First-principles data

- β′-MoO<sub>3</sub>, pressurized to 3 GPa: r²SCAN (remark: doubtful) electron band mass 0.62 m₀
- ZnWO4 (#13), fixed MnWO4 cell: GGA-PBEsol electron band mass 1.47 m₀
- M-Nb<sub>2</sub>O<sub>5</sub>: GGA-PBEsol electron band mass 0.49 m₀ [lab value: Nb2O5 (phase not stated): electron mass = 3 m_e (density-of-states)]
- Kr (P63/mmc), at 8 GPa: MS-B86bl electron band mass 0.37 m₀ [lab value: Kr (solid, Fm-3m) at ambient pressure: electron mass = 0.5 m_e (from Wannier series of methyl iodide impurity, impurity absorption spectra)]
- ordered K<sub>0.5</sub>Na<sub>0.5</sub>SrCl<sub>3</sub> (R3): mBJ electron band mass 2.03 m₀
- Ca<sub>3</sub>SnHf<sub>2</sub>O<sub>9</sub> (P4/mmm), pressurized to 1.5 GPa: r²SCAN electron band mass 0.42 m₀
- Na2YLaTe4 (P2/m): vdW-DF-C09 (remark: doubtful) electron band mass 0.43 m₀
- YGaI<sub>2</sub>Cl<sub>2</sub> (P-1), biaxially strained by +2% in the (001) plane, cell otherwise fixed: r²SCAN+rVV10 (remark: doubtful) electron band mass 1.42 m₀